Simulation summary

HISS gives an In-vacancy defect near the interface of pseudomorphically strained In$_{0.5}$Ga$_{0.5}$As on InP(001) (0.8 Å into the InP from interface 1, at a site bonded to 2 As + 2 P) (remark: one site in one model; the defect moves or rebonds away from this site; not converged with the cell's size; a broken-symmetry spin state; the same calculation in HSE06 missed its lab check) an effective correlation energy U (charge 0) of -0.47 eV.
r2SCAN meta-GGA predicts that an Al-vacancy defect near the interface of pseudomorphically strained Al$_{0.25}$Ga$_{0.75}$N on GaN(0001) (1.0 Å into the Al0.25Ga0.75N from interface 2, the N face, (000-1), of GaN against Al0.25Ga0.75N, at a site bonded to 4 N) (remark: one site in one model; the defect moves or rebonds away from this site; the same calculation in HSE06 missed its lab check) has an effective correlation energy U (charge +3) of 0.85 eV.
r2SCAN meta-GGA predicts that an interstitial O atom near the interface of Al$_{2}$SiO$_{5}$ with GaN(0001) (1.3 Å into the GaN from interface 2, the N face, (000-1), of GaN against Al2SiO5, bonded to 4 Ga at charge +2, bonded to 3 Ga at charge -2) (remark: one site in one model; includes a wider rearrangement of the stack; the same calculation in HSE06 missed its lab check) has an effective correlation energy U (charge 0) of 1.38 eV and an effective correlation energy U (charge -1) of -0.16 eV.
TASK gives interstitial boron near the Si$_{4}$O$_{5}$N$_{2}$/Si(001) heterointerface (0.5 Å into the amorphous Si4O5N2 from interface 2, bonded to 1 O + 2 Si at charge +1, bonded to 1 N + 1 O + 1 Si at charge -1) (remark: one site in one model; includes a wider rearrangement of the stack; its depth differs with its charge; the same calculation in HSE06 missed its lab check) an effective correlation energy U (charge 0) of -0.36 eV.
DD-PBE0 gives N on O's site in amorphous InGaZnO4 (cooled at 270 K/ps) (at an O site originally bonded to Ga at 1.87 Å, Ga at 1.92 Å, In at 2.18 Å, Zn at 2.22 Å) (remark: a learned potential made the glass; not checked against measurements, and a related check on crystals missed; a single hole may be bound too weakly; one site in one model; may include the glass's own relaxation; includes a lasting rearrangement of the glass) an effective correlation energy U of -0.37 eV.
TASK predicts that interstitial C near the interface of Al2O3 on 4H-SiC(0001) (3.1 Å into the amorphous Al2O3 from interface 1, the Si face, (0001), of 4H-SiC against Al2O3, bonded to 1 Al + 2 O at charge +2, bonded to 4 Al at charge -4) (remark: one site in one model; includes a wider rearrangement of the stack; its depth differs with its charge; the same calculation in HSE06 missed its lab check) has an effective correlation energy U (charge -1) of 0.07 eV.
TASK gives W on Ga's site near the interface of amorphous HfO2 on amorphous InGa3Zn2O8 (0.9 Å into the amorphous InGa3Zn2O8 from interface 2, at a site bonded to 4 O) (remark: one site in one model; a charge may be bound only by the small cell) an effective correlation energy U (charge 0) of 0.93 eV.
HSE06 hybrid DFT predicts that interstitial Si near the interface of SiO2 on Si(001) (model 3) (5.4 Å into the Si from interface 1, bonded to 4 Si at charge +2, bonded to 4 Si at charge -1) (remark: one site in one model; the defect moves or rebonds away from this site; its depth differs with its charge; this method missed its lab check) has an effective correlation energy U (charge +1) of -0.12 eV and an effective correlation energy U (charge 0) of 0.76 eV.
HISS predicts that oxygen vacancy near the a-La$_{2}$O$_{3}$/a-SiO$_{2}$ interface (2.4 Å into the amorphous La2O3 from interface 1, at a site bonded to 3 La) (remark: one site in one model; a lower structure may be missing; the same calculation in HSE06 missed its lab check) has an effective correlation energy U (charge +1) of 0.73 eV.
TASK gives near-interfacial O_i defect in an a-ZrO$_{2}$/a-Al$_{2}$O$_{3}$ stack (1.2 Å into the amorphous Al2O3 from interface 2, bonded to 1 Al + 1 O + 1 Zr at charge 0, bonded to 2 Al + 1 Zr at charge -2) (remark: one site in one model; the defect moves or rebonds away from this site; not converged with the cell's size; its depth differs with its charge; the same calculation in HSE06 missed its lab check) an effective correlation energy U (charge -1) of -0.78 eV.
HISS predicts that a Si vacancy close to the SiO$_{2}$/strained Si$_{0.5}$Ge$_{0.5}$(001) interface (in-plane lattice constant of Si) (2.2 Å into the Si0.5Ge0.5 from interface 1, at a site bonded to 2 Ge + 2 Si) (remark: one site in one model; not converged with the cell's size; the same calculation in HSE06 missed its lab check) has an effective correlation energy U (charge -1) of 0.49 eV.
TASK gives a Si vacancy near the SiO$_{2}$ interface on both polar faces of 4H-SiC (model 4) (6.4 Å into the 4H-SiC from interface 2, the C face, (000-1), of 4H-SiC against SiO2, at a site bonded to 4 C) (remark: one site in one model; the same calculation in HSE06 missed its lab check) an effective correlation energy U (charge -2) of 0.40 eV and an effective correlation energy U (charge -3) of 0.50 eV.